Relaxed structures from a DFT study of Al substituting for Si at the coincidence interface of tetragonal MoSi2(110) with N-terminated TiN(111)

They can include metastable forms and reference structures, such as a clean host or a free molecule. Learned potentials proposed many of the starting structures, and made any amorphous part.

A periodic cell (AlMo26N36Si51Ti27), relaxed in r2SCAN with the first 30 atoms held:
141
Lattice="9.0347 0 0 4.4959 7.8367 0 1.022 0.5919 23.6454" pbc="T T T"
Ti 1.481 0.875 19.153
Ti 4.508 0.895 19.246
Ti 7.517 0.874 19.198
Ti 2.994 3.488 19.2
Ti 5.972 3.499 19.177
Ti 9.009 3.476 19.153
Ti 4.486 6.066 19.177
Ti 10.533 6.091 19.246
Ti 7.482 6.087 19.255
N 4.514 2.606 20.216
N 9.011 5.101 20.225
N 6.029 5.245 20.211
N 12.02 5.245 20.216
N 7.388 7.903 20.225
N 10.524 2.616 20.314
N 10.594 7.89 20.313
N 7.52 2.629 20.369
N 13.536 7.84 20.369
Mo 9.047 1.76 21.849
Si 6.799 3.035 22.034
Si 11.227 3.023 22.005
Si 9.047 4.551 21.963
Si 13.53 7.013 22.034
Si 6.929 8.209 21.963
Si 11.17 8.223 22.036
Mo 4.515 1.828 22.251
Mo 6.718 5.645 22.257
Mo 11.346 5.633 22.251
Si 4.536 4.381 22.397
Si 8.975 6.952 22.472
Si 6.913 0.524 0.711
Si 9.102 1.793 0.655
Mo 6.879 3.106 0.736
Mo 4.596 7.048 0.736
Si 2.356 0.535 0.766
Si 4.621 1.804 0.769
Mo 2.34 3.109 0.813
Si 4.632 4.437 0.82
Si 9.15 4.403 0.766
Si 11.378 5.737 0.769
Mo 9.145 7.05 0.81
Si 6.84 5.715 0.859
Mo 3.495 1.154 3.031
Mo 8.013 1.162 3.007
Si 5.77 2.472 3.01
Si 10.268 2.468 3.032
Si 3.458 3.757 3.035
Si 7.992 3.755 3.019
Mo 5.736 5.076 3.032
Mo 10.254 5.084 3.031
Si 8.016 6.397 3.039
Si 12.529 6.401 3.011
Si 5.713 7.69 3.019
Si 10.253 7.692 3.037
Si 2.371 0.517 5.29
Si 6.909 0.523 5.278
Si 4.609 1.809 5.287
Si 9.127 1.807 5.302
Mo 2.352 3.116 5.275
Mo 6.877 3.116 5.278
Si 4.615 4.427 5.295
Si 9.142 4.426 5.291
Si 6.851 5.722 5.278
Si 11.377 5.724 5.287
Mo 4.604 7.041 5.278
Mo 9.128 7.041 5.27
Mo 3.478 1.177 7.52
Mo 5.73 5.072 7.517
Mo 10.265 5.057 7.52
Si 7.991 6.382 7.486
Si 10.278 7.707 7.502
Mo 8.028 1.171 7.567
Si 5.754 2.478 7.564
Si 10.262 2.465 7.605
Si 3.453 3.753 7.571
Si 7.998 3.769 7.58
Si 12.526 6.384 7.564
Si 5.728 7.689 7.58
Mo 9.148 7.053 9.561
Si 4.602 4.42 9.747
Si 6.899 5.75 9.733
Si 2.478 0.424 9.835
Si 6.859 0.495 9.828
Si 4.619 1.764 9.804
Mo 2.374 3.129 9.839
Mo 6.826 3.175 9.806
Si 9.114 4.566 9.836
Si 11.342 5.756 9.805
Mo 4.629 6.968 9.806
Si 9.022 1.747 10.005
Mo 1.413 0.924 12.016
Mo 9.019 3.394 12.018
Al 9.116 7.036 12.013
Si 3.06 3.525 12.144
Si 6.054 3.505 12.144
Si 4.531 6.133 12.144
N 4.534 2.818 12.978
N 5.872 5.155 13.013
N 12.214 5.156 12.978
N 7.357 2.716 13.123
N 10.729 2.734 13.097
N 9.033 5.293 13.117
N 13.531 7.655 13.123
N 7.565 7.828 13.117
N 10.435 7.797 13.243
Ti 9.007 1.737 14.117
Ti 6.007 1.645 14.241
Ti 11.932 7.016 14.242
Ti 3.037 1.688 14.314
Ti 7.574 4.423 14.3
Ti 10.49 4.418 14.314
Ti 6.086 6.995 14.299
Ti 8.953 6.935 14.449
Ti 4.514 4.367 14.476
N 7.52 0.876 15.445
N 1.492 0.881 15.469
N 4.51 0.892 15.54
N 3.006 3.494 15.529
N 6.008 3.49 15.532
N 9.021 3.481 15.469
N 4.496 6.099 15.532
N 10.533 6.093 15.541
N 7.487 6.09 15.578
Ti 7.5 2.607 16.689
Ti 10.537 2.623 16.676
Ti 6.031 5.246 16.731
Ti 10.495 7.832 16.749
Ti 13.508 7.835 16.689
Ti 4.502 2.623 16.755
Ti 9.019 5.247 16.757
Ti 12.028 5.225 16.755
Ti 7.518 7.838 16.756
N 2.988 1.748 17.941
N 6.031 1.743 17.948
N 9.008 1.738 17.931
N 7.518 4.341 17.935
N 10.517 4.348 17.941
N 5.986 6.988 17.935
N 12.027 6.99 17.947
N 4.498 4.359 17.969
N 9.01 6.971 17.998

A slab (AlMo26N36Si51Ti27, net moment 0.9 μB), relaxed in r2SCAN with the first 30 atoms held:
141
Lattice="9.0347 0 0 4.4959 7.8367 0 0 0 35.65" pbc="T T F"
Ti 1.481 0.875 12.351
Ti 4.508 0.895 12.445
Ti 7.517 0.874 12.396
Ti 2.994 3.488 12.399
Ti 5.972 3.499 12.375
Ti 9.009 3.476 12.351
Ti 4.486 6.066 12.375
Ti 10.533 6.091 12.445
Ti 7.482 6.087 12.453
N 2.892 0.066 13.424
N 4.514 2.606 13.414
N 9.011 5.101 13.424
N 6.029 5.245 13.409
N 12.02 5.245 13.414
N 6.098 0.053 13.511
N 10.524 2.616 13.512
N 0.005 0.003 13.567
N 7.52 2.629 13.567
Mo 9.047 1.76 15.047
Si 2.433 0.372 15.161
Si 6.674 0.386 15.235
Si 2.192 3.023 15.203
Si 6.799 3.035 15.232
Si 9.047 4.551 15.161
Si 4.495 7.013 15.232
Mo 4.515 1.828 15.449
Mo 11.346 5.633 15.449
Mo 6.718 5.645 15.455
Si 4.536 4.381 15.595
Si 8.975 6.952 15.67
N 2.998 0.001 6.501
N 6.01 0.002 6.505
N 9.02 0.001 6.502
N 4.497 2.613 6.504
N 7.507 2.613 6.502
N 10.519 2.613 6.5
N 5.995 5.226 6.502
N 9.007 5.226 6.501
N 12.018 5.227 6.504
Ti 2.991 1.741 7.242
Ti 6 1.741 7.247
Ti 9.014 1.741 7.234
Ti 4.49 4.354 7.247
Ti 7.501 4.354 7.242
Ti 10.512 4.355 7.242
Ti 5.988 6.966 7.242
Ti 9 6.966 7.247
Ti 12.01 6.965 7.247
N 1.497 0.873 8.787
N 4.506 0.868 8.789
N 7.514 0.873 8.792
N 2.989 3.485 8.782
N 6.004 3.486 8.78
N 9.016 3.49 8.787
N 4.491 6.099 8.78
N 7.51 6.103 8.783
N 10.509 6.103 8.789
Ti 3.012 0.008 9.9
Ti 6.017 0.006 9.921
Ti 9.022 0 9.893
Ti 4.508 2.616 9.909
Ti 7.507 2.615 9.893
Ti 10.534 2.622 9.878
Ti 6.01 5.234 9.898
Ti 9.019 5.235 9.9
Ti 12.027 5.234 9.909
N 2.994 1.748 11.124
N 6.013 1.745 11.138
N 9.014 1.741 11.129
N 7.511 4.358 11.121
N 10.519 4.354 11.124
N 5.997 6.973 11.121
N 12.019 6.974 11.138
N 4.494 4.357 11.15
N 9.01 6.972 11.154
Si 10.127 2.385 17.501
Si 3.379 1.129 17.617
Si 7.935 1.115 17.561
Si 5.643 2.396 17.617
Mo 7.901 3.698 17.585
Si 10.174 4.994 17.615
Si 12.401 6.328 17.617
Mo 5.62 7.639 17.586
Mo 3.365 3.702 17.664
Si 5.655 5.028 17.67
Si 7.864 6.307 17.711
Mo 10.167 7.641 17.655
Si 2.243 0.444 19.869
Si 6.776 0.445 19.892
Mo 4.519 1.745 19.886
Mo 9.035 1.752 19.862
Si 2.26 3.061 19.886
Si 6.789 3.063 19.86
Si 9.014 4.348 19.868
Si 4.486 4.35 19.89
Mo 6.761 5.669 19.89
Mo 11.277 5.675 19.884
Si 4.517 6.99 19.861
Si 9.037 6.987 19.902
Si 3.401 1.107 22.144
Si 7.918 1.106 22.122
Si 10.153 2.397 22.138
Mo 3.384 3.71 22.141
Mo 7.895 3.71 22.128
Si 10.167 5.023 22.133
Si 12.405 6.314 22.141
Mo 5.631 7.628 22.134
Mo 10.148 7.631 22.141
Si 5.635 2.403 22.152
Si 5.641 5.019 22.173
Si 7.875 6.315 22.171
Si 2.268 0.441 24.427
Si 6.784 0.445 24.411
Mo 4.518 1.761 24.402
Mo 9.028 1.76 24.359
Si 2.27 3.065 24.416
Si 6.765 3.084 24.425
Si 8.999 4.347 24.377
Mo 6.778 5.677 24.409
Mo 11.284 5.663 24.386
Si 4.534 6.976 24.394
Si 9.037 6.988 24.411
Si 4.507 4.367 24.517
Si 10.063 5.096 26.516
Si 10.158 2.285 26.556
Si 5.642 2.417 26.646
Mo 7.959 3.682 26.636
Si 12.489 6.313 26.58
Mo 10.213 7.607 26.579
Mo 5.64 7.651 26.593
Si 3.553 1.044 26.702
Si 7.917 1.093 26.671
Mo 3.292 3.721 26.705
Si 7.862 6.342 26.744
Al 5.595 4.985 27.186
Mo 9.816 3.692 28.555
Si 10.991 5.881 28.602
Mo 2.277 1.657 28.679
Si 6.52 6.927 28.824
Si 7.701 4.972 28.88
Si 3.293 3.91 29.227

A slab (AlMo26N36Si51Ti27, net moment 1 μB), relaxed in r2SCAN with the first 30 atoms held:
141
Lattice="9.0347 0 0 4.4959 7.8367 0 0 0 35.65" pbc="T T F"
Ti 1.481 0.875 12.351
Ti 4.508 0.895 12.445
Ti 7.517 0.874 12.396
Ti 2.994 3.488 12.399
Ti 5.972 3.499 12.375
Ti 9.009 3.476 12.351
Ti 4.486 6.066 12.375
Ti 10.533 6.091 12.445
Ti 7.482 6.087 12.453
N 2.892 0.066 13.424
N 4.514 2.606 13.414
N 9.011 5.101 13.424
N 6.029 5.245 13.409
N 12.02 5.245 13.414
N 6.098 0.053 13.511
N 10.524 2.616 13.512
N 0.005 0.003 13.567
N 7.52 2.629 13.567
Mo 9.047 1.76 15.047
Si 2.433 0.372 15.161
Si 6.674 0.386 15.235
Si 2.192 3.023 15.203
Si 6.799 3.035 15.232
Si 9.047 4.551 15.161
Si 4.495 7.013 15.232
Mo 4.515 1.828 15.449
Mo 11.346 5.633 15.449
Mo 6.718 5.645 15.455
Si 4.536 4.381 15.595
Si 8.975 6.952 15.67
N 2.998 0.001 6.501
N 6.01 0.002 6.505
N 9.02 0.001 6.502
N 4.497 2.613 6.504
N 7.507 2.613 6.502
N 10.519 2.613 6.5
N 5.995 5.226 6.502
N 9.007 5.226 6.501
N 12.018 5.227 6.504
Ti 2.991 1.741 7.241
Ti 6 1.741 7.247
Ti 9.014 1.741 7.234
Ti 4.49 4.354 7.247
Ti 7.501 4.354 7.242
Ti 10.512 4.355 7.242
Ti 5.989 6.966 7.242
Ti 9 6.966 7.247
Ti 12.01 6.965 7.247
N 1.497 0.873 8.787
N 4.506 0.868 8.789
N 7.514 0.873 8.792
N 2.989 3.485 8.782
N 6.004 3.487 8.78
N 9.016 3.49 8.787
N 4.491 6.099 8.78
N 7.51 6.104 8.783
N 10.509 6.103 8.789
Ti 3.012 0.008 9.9
Ti 6.017 0.006 9.921
Ti 9.022 0 9.893
Ti 4.508 2.617 9.909
Ti 7.507 2.615 9.893
Ti 10.534 2.622 9.878
Ti 6.01 5.234 9.899
Ti 9.019 5.235 9.9
Ti 12.027 5.234 9.909
N 2.994 1.748 11.124
N 6.013 1.745 11.138
N 9.014 1.741 11.129
N 7.512 4.358 11.121
N 10.519 4.354 11.124
N 5.997 6.973 11.121
N 12.019 6.974 11.139
N 4.494 4.357 11.15
N 9.01 6.972 11.154
Si 10.126 2.386 17.5
Si 3.378 1.129 17.615
Si 7.934 1.117 17.559
Si 5.643 2.397 17.617
Mo 7.9 3.699 17.587
Si 10.173 4.995 17.614
Si 12.4 6.329 17.616
Mo 5.619 7.639 17.587
Mo 3.365 3.703 17.665
Si 5.654 5.029 17.669
Si 7.862 6.308 17.71
Mo 10.166 7.642 17.657
Si 2.241 0.446 19.869
Si 6.775 0.446 19.891
Mo 4.518 1.747 19.886
Mo 9.034 1.754 19.863
Si 2.258 3.062 19.883
Si 6.79 3.065 19.858
Si 9.014 4.35 19.868
Si 4.484 4.351 19.889
Mo 6.76 5.671 19.89
Mo 11.276 5.677 19.885
Si 4.516 6.992 19.86
Si 9.037 6.989 19.9
Si 3.398 1.109 22.145
Si 7.918 1.108 22.122
Si 5.632 2.403 22.143
Si 10.152 2.4 22.142
Mo 3.382 3.712 22.14
Mo 7.894 3.714 22.13
Si 10.166 5.025 22.142
Si 12.4 6.316 22.137
Mo 5.629 7.628 22.136
Mo 10.146 7.632 22.142
Si 5.642 5.022 22.169
Si 7.873 6.316 22.162
Si 2.264 0.438 24.422
Si 6.781 0.448 24.407
Mo 4.512 1.767 24.395
Mo 9.03 1.765 24.364
Si 2.271 3.071 24.438
Si 6.767 3.069 24.403
Si 8.998 4.358 24.395
Mo 6.76 5.668 24.426
Mo 11.283 5.661 24.392
Si 4.509 6.982 24.393
Si 9.037 6.989 24.409
Si 4.496 4.365 24.468
Si 10.146 2.284 26.57
Mo 7.909 3.707 26.619
Si 10.087 5.096 26.566
Mo 5.635 7.612 26.574
Mo 10.205 7.63 26.569
Si 3.548 1.063 26.703
Si 7.92 1.101 26.672
Si 5.643 2.413 26.663
Mo 3.348 3.744 26.713
Si 12.439 6.336 26.656
Si 7.903 6.379 26.76
Si 5.625 5.024 26.855
Mo 9.789 3.671 28.563
Mo 2.283 1.657 28.677
Al 10.734 6.094 28.766
Si 6.477 6.92 28.804
Si 7.724 5.018 28.855
Si 3.173 3.971 29.208

A slab (AlMo26N36Si51Ti27, net moment 1.1 μB), relaxed in r2SCAN with the first 30 atoms held:
141
Lattice="9.0347 0 0 4.4959 7.8367 0 0 0 35.65" pbc="T T F"
Ti 1.481 0.875 12.351
Ti 4.508 0.895 12.445
Ti 7.517 0.874 12.396
Ti 2.994 3.488 12.399
Ti 5.972 3.499 12.375
Ti 9.009 3.476 12.351
Ti 4.486 6.066 12.375
Ti 10.533 6.091 12.445
Ti 7.482 6.087 12.453
N 2.892 0.066 13.424
N 4.514 2.606 13.414
N 9.011 5.101 13.424
N 6.029 5.245 13.409
N 12.02 5.245 13.414
N 6.098 0.053 13.511
N 10.524 2.616 13.512
N 0.005 0.003 13.567
N 7.52 2.629 13.567
Mo 9.047 1.76 15.047
Si 2.433 0.372 15.161
Si 6.674 0.386 15.235
Si 2.192 3.023 15.203
Si 6.799 3.035 15.232
Si 9.047 4.551 15.161
Si 4.495 7.013 15.232
Mo 4.515 1.828 15.449
Mo 11.346 5.633 15.449
Mo 6.718 5.645 15.455
Si 4.536 4.381 15.595
Si 8.975 6.952 15.67
N 2.998 0.001 6.501
N 6.01 0.002 6.505
N 9.02 0.001 6.502
N 4.497 2.613 6.504
N 7.507 2.613 6.502
N 10.519 2.613 6.5
N 5.995 5.226 6.502
N 9.007 5.226 6.501
N 12.018 5.227 6.504
Ti 2.991 1.741 7.242
Ti 6 1.741 7.247
Ti 9.014 1.741 7.234
Ti 4.49 4.354 7.247
Ti 7.501 4.354 7.242
Ti 10.512 4.355 7.242
Ti 5.989 6.966 7.242
Ti 9 6.966 7.247
Ti 12.01 6.965 7.247
N 1.497 0.873 8.787
N 4.506 0.868 8.789
N 7.514 0.873 8.792
N 2.989 3.485 8.782
N 6.004 3.486 8.78
N 9.016 3.49 8.787
N 4.491 6.099 8.78
N 7.51 6.103 8.783
N 10.509 6.103 8.789
Ti 3.012 0.008 9.9
Ti 6.017 0.006 9.921
Ti 9.022 0 9.893
Ti 4.508 2.616 9.909
Ti 7.507 2.615 9.893
Ti 10.533 2.622 9.878
Ti 6.01 5.234 9.898
Ti 9.019 5.235 9.9
Ti 12.027 5.234 9.909
N 2.994 1.748 11.124
N 6.013 1.745 11.139
N 9.014 1.741 11.129
N 7.512 4.358 11.121
N 10.519 4.354 11.124
N 5.997 6.973 11.121
N 12.019 6.974 11.138
N 4.494 4.357 11.15
N 9.01 6.972 11.154
Si 10.125 2.385 17.502
Si 3.377 1.128 17.615
Si 7.934 1.115 17.56
Si 5.643 2.396 17.616
Mo 7.9 3.698 17.585
Si 10.174 4.994 17.614
Si 12.4 6.328 17.617
Mo 5.618 7.638 17.586
Mo 3.364 3.702 17.664
Si 5.654 5.028 17.669
Si 7.863 6.307 17.71
Mo 10.166 7.641 17.657
Si 2.239 0.443 19.873
Si 6.776 0.444 19.893
Mo 4.517 1.746 19.885
Mo 9.034 1.751 19.863
Si 2.256 3.06 19.881
Si 6.79 3.063 19.857
Si 9.016 4.348 19.87
Si 4.484 4.35 19.888
Mo 6.76 5.669 19.889
Mo 11.277 5.674 19.886
Si 4.516 6.99 19.86
Si 9.039 6.987 19.899
Si 3.397 1.106 22.142
Si 7.918 1.101 22.133
Si 5.633 2.399 22.135
Si 10.147 2.396 22.14
Mo 3.381 3.708 22.137
Mo 7.895 3.709 22.125
Si 7.875 6.315 22.149
Si 12.402 6.317 22.138
Mo 5.625 7.625 22.141
Mo 10.148 7.631 22.143
Si 5.639 5.021 22.167
Si 10.169 5.024 22.158
Si 2.264 0.434 24.412
Si 6.786 0.428 24.426
Mo 4.521 1.755 24.384
Mo 9.023 1.763 24.383
Si 2.265 3.06 24.426
Si 6.765 3.061 24.387
Si 4.476 4.369 24.447
Si 8.991 4.358 24.389
Mo 6.761 5.662 24.409
Mo 11.267 5.662 24.385
Si 9.035 6.991 24.41
Si 4.5 6.974 24.455
Si 10.126 5.092 26.515
Si 10.14 2.282 26.589
Si 5.637 2.413 26.648
Mo 7.904 3.726 26.624
Mo 5.693 7.629 26.601
Mo 10.156 7.644 26.613
Si 3.516 1.07 26.667
Si 7.918 1.079 26.673
Mo 3.348 3.672 26.666
Si 5.616 5.022 26.67
Si 7.896 6.364 26.74
Al 12.467 6.327 27
Mo 9.764 3.742 28.536
Mo 2.386 1.808 28.697
Si 10.315 6.168 28.669
Si 6.581 7.1 28.839
Si 7.711 5.101 28.875
Si 3.095 4.326 29.099

A slab (AlMo26N36Si51Ti27, net moment 0.8 μB), relaxed in r2SCAN with the first 30 atoms held:
141
Lattice="9.0347 0 0 4.4959 7.8367 0 0 0 35.65" pbc="T T F"
Ti 1.481 0.875 12.351
Ti 4.508 0.895 12.445
Ti 7.517 0.874 12.396
Ti 2.994 3.488 12.399
Ti 5.972 3.499 12.375
Ti 9.009 3.476 12.351
Ti 4.486 6.066 12.375
Ti 10.533 6.091 12.445
Ti 7.482 6.087 12.453
N 2.892 0.066 13.424
N 4.514 2.606 13.414
N 9.011 5.101 13.424
N 6.029 5.245 13.409
N 12.02 5.245 13.414
N 6.098 0.053 13.511
N 10.524 2.616 13.512
N 0.005 0.003 13.567
N 7.52 2.629 13.567
Mo 9.047 1.76 15.047
Si 2.433 0.372 15.161
Si 6.674 0.386 15.235
Si 2.192 3.023 15.203
Si 6.799 3.035 15.232
Si 9.047 4.551 15.161
Si 4.495 7.013 15.232
Mo 4.515 1.828 15.449
Mo 11.346 5.633 15.449
Mo 6.718 5.645 15.455
Si 4.536 4.381 15.595
Si 8.975 6.952 15.67
N 2.998 0.001 6.501
N 6.01 0.002 6.505
N 9.02 0.001 6.502
N 4.497 2.613 6.504
N 7.507 2.613 6.502
N 10.519 2.613 6.5
N 5.996 5.226 6.502
N 9.007 5.226 6.501
N 12.018 5.227 6.504
Ti 2.991 1.741 7.241
Ti 6 1.741 7.247
Ti 9.014 1.741 7.234
Ti 4.49 4.354 7.247
Ti 7.501 4.354 7.242
Ti 10.512 4.355 7.241
Ti 5.988 6.966 7.242
Ti 9 6.966 7.247
Ti 12.01 6.965 7.247
N 1.497 0.873 8.787
N 4.506 0.868 8.789
N 7.514 0.873 8.792
N 2.989 3.485 8.783
N 6.004 3.486 8.78
N 9.016 3.49 8.787
N 4.491 6.099 8.78
N 7.51 6.103 8.783
N 10.509 6.103 8.789
Ti 3.012 0.008 9.9
Ti 6.017 0.006 9.921
Ti 9.022 0 9.893
Ti 4.508 2.616 9.909
Ti 7.507 2.615 9.893
Ti 10.534 2.622 9.878
Ti 6.01 5.234 9.898
Ti 9.019 5.235 9.9
Ti 12.026 5.234 9.909
N 2.994 1.748 11.124
N 6.013 1.745 11.138
N 9.014 1.742 11.129
N 7.512 4.358 11.121
N 10.52 4.354 11.124
N 5.997 6.973 11.121
N 12.019 6.974 11.138
N 4.494 4.357 11.15
N 9.01 6.972 11.154
Si 10.126 2.386 17.502
Si 3.378 1.129 17.616
Si 7.934 1.116 17.561
Si 5.643 2.397 17.617
Mo 7.901 3.699 17.585
Si 10.174 4.995 17.616
Si 12.401 6.329 17.617
Mo 5.619 7.639 17.585
Mo 3.364 3.702 17.663
Si 5.654 5.028 17.669
Si 7.864 6.308 17.71
Mo 10.167 7.642 17.654
Si 2.241 0.446 19.871
Si 6.776 0.446 19.893
Mo 4.519 1.746 19.884
Mo 9.034 1.753 19.861
Si 2.256 3.06 19.884
Si 6.789 3.063 19.859
Si 9.015 4.348 19.87
Si 4.484 4.35 19.889
Mo 6.76 5.669 19.887
Mo 11.277 5.677 19.883
Si 4.516 6.992 19.861
Si 9.039 6.989 19.9
Si 3.398 1.108 22.144
Si 7.919 1.107 22.13
Si 5.635 2.402 22.146
Mo 3.38 3.711 22.134
Mo 7.897 3.71 22.126
Si 10.168 5.023 22.14
Si 7.875 6.317 22.149
Si 12.405 6.319 22.14
Mo 5.628 7.63 22.131
Mo 10.149 7.631 22.145
Si 10.15 2.398 22.155
Si 5.643 5.022 22.164
Si 2.264 0.43 24.422
Si 6.786 0.448 24.429
Mo 4.514 1.763 24.395
Mo 9.043 1.763 24.369
Si 2.266 3.064 24.435
Si 6.779 3.054 24.419
Si 4.497 4.361 24.435
Si 8.995 4.367 24.392
Mo 6.753 5.663 24.389
Mo 11.285 5.666 24.394
Si 4.509 6.993 24.42
Si 9.027 6.982 24.401
Si 10.143 5.068 26.55
Si 10.102 2.308 26.585
Mo 7.89 3.778 26.61
Mo 5.695 7.581 26.611
Mo 10.13 7.609 26.592
Si 3.505 1.061 26.659
Si 5.653 2.409 26.651
Mo 3.359 3.738 26.705
Si 5.608 5.015 26.727
Si 7.887 6.334 26.748
Si 12.431 6.345 26.662
Al 7.9 1.096 26.888
Mo 2.261 1.642 28.64
Mo 9.809 3.753 28.583
Si 9.875 6.258 28.632
Si 7.654 4.992 28.889
Si 6.526 6.976 28.867
Si 3.188 3.892 29.154

A slab (AlMo26N36Si51Ti27, net moment 1.7 μB), relaxed in r2SCAN with the first 30 atoms held:
141
Lattice="9.0347 0 0 4.4959 7.8367 0 0 0 35.65" pbc="T T F"
Ti 1.481 0.875 12.351
Ti 4.508 0.895 12.445
Ti 7.517 0.874 12.396
Ti 2.994 3.488 12.399
Ti 5.972 3.499 12.375
Ti 9.009 3.476 12.351
Ti 4.486 6.066 12.375
Ti 10.533 6.091 12.445
Ti 7.482 6.087 12.453
N 2.892 0.066 13.424
N 4.514 2.606 13.414
N 9.011 5.101 13.424
N 6.029 5.245 13.409
N 12.02 5.245 13.414
N 6.098 0.053 13.511
N 10.524 2.616 13.512
N 0.005 0.003 13.567
N 7.52 2.629 13.567
Mo 9.047 1.76 15.047
Si 2.433 0.372 15.161
Si 6.674 0.386 15.235
Si 2.192 3.023 15.203
Si 6.799 3.035 15.232
Si 9.047 4.551 15.161
Si 4.495 7.013 15.232
Mo 4.515 1.828 15.449
Mo 11.346 5.633 15.449
Mo 6.718 5.645 15.455
Si 4.536 4.381 15.595
Si 8.975 6.952 15.67
Al 4.488 6.095 5.431
N 3.083 5.283 6.419
N 5.898 5.284 6.417
N 4.485 7.721 6.415
N 4.5 2.623 6.529
N 7.515 2.615 6.47
N 10.517 2.615 6.468
N 9.01 5.221 6.468
N 7.486 7.832 6.526
N 10.52 7.832 6.527
Ti 9.015 1.724 7.2
Ti 7.494 4.36 7.211
Ti 10.526 4.36 7.211
Ti 2.989 1.743 7.276
Ti 6.009 1.742 7.282
Ti 9.002 6.961 7.28
Ti 4.494 4.26 7.446
Ti 6.071 7.009 7.445
Ti 11.934 7.009 7.445
N 1.487 0.871 8.74
N 7.525 0.87 8.741
N 2.987 3.495 8.735
N 6.008 3.497 8.733
N 9.016 3.491 8.72
N 7.504 6.092 8.735
N 10.517 6.092 8.741
N 4.508 0.867 8.781
N 4.491 6.097 8.815
Ti 3.029 0.015 9.944
Ti 4.506 2.599 9.946
Ti 7.511 2.612 9.888
Ti 10.525 2.616 9.879
Ti 6.005 5.236 9.943
Ti 9.016 5.235 9.893
Ti 13.516 7.835 9.943
Ti 6.001 0.015 9.96
Ti 12.032 5.233 9.953
N 2.99 1.75 11.132
N 6.019 1.747 11.146
N 9.013 1.748 11.127
N 7.517 4.355 11.117
N 10.512 4.351 11.121
N 6.001 6.974 11.132
N 12.015 6.977 11.15
N 4.494 4.352 11.161
N 9.01 6.969 11.158
Si 10.126 2.384 17.498
Si 3.379 1.128 17.615
Si 7.935 1.115 17.555
Si 5.644 2.395 17.616
Mo 7.902 3.698 17.59
Si 10.175 4.994 17.614
Si 12.402 6.328 17.616
Mo 5.62 7.638 17.589
Mo 3.367 3.702 17.667
Si 5.655 5.028 17.669
Si 7.864 6.307 17.71
Mo 10.166 7.64 17.659
Si 2.243 0.443 19.869
Si 6.777 0.443 19.888
Mo 4.519 1.743 19.89
Mo 9.036 1.751 19.866
Si 2.26 3.059 19.883
Si 6.79 3.062 19.857
Si 4.486 4.348 19.888
Si 9.015 4.346 19.865
Mo 6.762 5.667 19.894
Mo 11.279 5.675 19.889
Si 4.519 6.99 19.862
Si 9.039 6.986 19.9
Si 3.398 1.104 22.145
Si 7.919 1.102 22.116
Si 5.63 2.398 22.145
Si 10.153 2.393 22.138
Mo 3.382 3.709 22.143
Mo 7.895 3.71 22.134
Si 10.171 5.023 22.132
Si 12.406 6.316 22.14
Mo 5.633 7.624 22.141
Mo 10.149 7.629 22.149
Si 5.643 5.02 22.168
Si 7.876 6.316 22.162
Si 6.789 0.449 24.419
Mo 9.033 1.745 24.359
Mo 4.503 1.763 24.405
Si 2.275 3.068 24.414
Si 6.766 3.054 24.398
Si 9.007 4.352 24.365
Mo 6.762 5.657 24.436
Mo 11.3 5.66 24.394
Si 4.537 6.988 24.413
Si 9.046 6.995 24.405
Si 2.265 0.431 24.458
Si 4.492 4.352 24.472
Si 10.125 2.345 26.497
Si 10.068 5.141 26.513
Mo 7.917 3.726 26.57
Si 12.477 6.361 26.64
Mo 5.674 7.623 26.635
Mo 10.218 7.642 26.562
Si 5.648 2.401 26.652
Mo 3.286 3.738 26.744
Si 7.92 6.408 26.692
Si 3.558 1.064 26.765
Si 7.946 1.123 26.754
Si 5.605 4.959 26.831
Mo 9.695 3.749 28.486
Mo 2.028 1.61 28.603
Si 7.136 5.311 28.623
Si 11.15 5.782 28.614
Si 3.142 3.684 29.279
